Q: What does r²SCAN+rVV10 give for the reaction Al-O-H* + Hf(NMe2)4 → Al-O-Hf(NMe2)3* + HNMe2 (next cycle's ligand exchange; following O-H* + AlMe3 → O-AlMe2* + CH4 and then O-AlMe2* + H2O → O-AlMe(OH)* + CH4 and then O-AlMe(OH)* + H2O → O-Al(OH)2* + CH4; the grafted Al is bonded to one O and one OH of the surface) on α-cristobalite SiO2(101) with 4.9 single silanols per nm² (1.63 nm² cell) (remark: other bonds change too)?
A: The TS distance between the H and N atoms that become bonded is 1.44 Å, the TS distance between the Hf and O atoms that become bonded is 2.34 Å, the TS bond length of the O–H bond that is cleaved is 1.12 Å, the TS bond length of the Hf–N bond that is cleaved is 2.18 Å and the lower bound on the imaginary vibrational wavenumber of the transition state is 550 cm⁻¹.

Task: estimate the r²SCAN+rVV10 result for the reaction MeSO3H → O3SMe* + H* (by O-H scission, opening one of the surface's Si-N bonds; MeSO3H = methanesulfonic acid) on non-crystalline Si₃N₄ with 4.3 surface NH₂ and 4.3 surface NH per square nanometer (supercell area of 1.16 nm²) (remark: one patch of a glass that a learned potential made; the slab has a lower form).
Answer: H–N separation at the saddle point for the bond that forms 1.01 Å, O–Si separation at the saddle point for the bond that forms 1.76 Å, dTS(O–H) of the bond cleaved in the reaction 2.83 Å, dTS(N–Si) of the bond cleaved in the reaction 2.63 Å and lower bound on the magnitude of the imaginary vibrational frequency at the transition state 118 cm⁻¹